Calculated properties

Compound & Space group & Case & Theory & Remark & Surface energy per unit area [J m-2] \\
\hline
Cd2HgTe3 & Pmn21 & (100) surface, 6.9 Å film & HISS & doubtful: it includes the strain energy of another functional's geometry & 0.3 \\
RuCoNi & C2/m & (100) surface, 20.9 Å film & MACE-MPA-0 (machine-learned potential) & - & 2.5 \\
Mo4GaGeC2 & P-6m2 & (11-20) surface, 6.2 Å film & DFT (LDA) & doubtful: it includes the strain energy of another functional's geometry & 2.6 \\
CuSeTe(110) surface & P213 & d_slab = 8.9 Å & HSEsol & doubtful: it includes the strain energy of another functional's geometry & 0.3 \\